Simulation summary

Compound & System & Functional & Remark & Oxygen K-edge photoabsorption cross section at peak 1 of 3 [Mb] & σ_abs at O K-edge peak 2 of 3 [Mb] & O K-edge XAS peak height (absolute cross section, 3rd of 3 peaks) [Mb] \\
\hline
amorphous InGaZnO4 quenched at 3 K/ps & O atom (neighbours Ga at 1.79 Å (which has 4 O), In at 2.08 Å (6 O), In at 2.19 Å (6 O)), quenched, defect-free, sample ID 7, 1 eV broadening applied, energy calibrant: measured ZnO peak & r2SCAN with a full core hole & not checked against measurements; a learned potential made the glass & 0.95 & 0.84 & 0.45 \\